β-magnesium silver antimonide (+2.25% isotropic strain within the (100) plane) was studied in SCAN, where its electronic density of states near the Fermi level (within about 0.2 eV) equals 0.126 states/eV per atom, its E(ε) − E(0) equals 7.373 meV atom⁻¹ and its mean in-plane stress (negative in compression) equals 2.393 GPa.